Cd3PBi [#67], under an applied pressure of 1 GPa | DFT-PBEsol | maximum first-shell Bi–neighbour separation r_max 3.293 angstrom | dilatation ΔV/V -2.006 %
BiSbO4 (bismuth antimonate) [#65], ε_biax = +0.8% in the (001) plane | DFT-PBEsol | maximum first-shell Bi–neighbour separation r_max 2.410 angstrom | ε⊥ (normal to the (001) plane) -0.573 %
Hf2BiKO6 [#38], ε_biax = +2.4% in the (001) plane | DFT-PBE | maximum first-shell Bi–neighbour separation r_max 2.493 angstrom | ε⊥ (normal to the (001) plane) -1.926 %
Na4AuBiS4 [C2/m], -2.4% uniaxial strain along [010] | DFT-PBEsol | maximum first-shell Bi–neighbour separation r_max 2.753 angstrom | average lateral strain 0.838 %
ordered BiSbSe1.5Te1.5 [#8], under an applied pressure of 4.5 GPa | PBE+D3(BJ) | maximum first-shell Bi–neighbour separation r_max 3.189 angstrom | dilatation ΔV/V -8.282 %
Sb4Bi3Br3 [C2/m], at 1 GPa | DFT-PBE | maximum first-shell Bi–neighbour separation r_max 3.196 angstrom | dilatation ΔV/V -6.604 %
ordered Ta0.25Nb0.75Bi [#25], under uniaxial strain of -2% in the [001] direction | DFT-PBE | maximum first-shell Bi–neighbour separation r_max 2.898 angstrom | average lateral strain 0.602 %
Au2BiSbS4 [Cc], +1% uniaxial strain along [001] | DFT-PBE | maximum first-shell Bi–neighbour separation r_max 2.908 angstrom | average lateral strain -0.262 %